First-principles data

Formula; Symmetry; Theory; Energy separation between spin-up and spin-down conduction band minima [eV]
Fe2Mn5S8; Amm2; r2SCAN+rVV10; 1.01
TiFe2NiO6; R3; r²SCAN; 1.35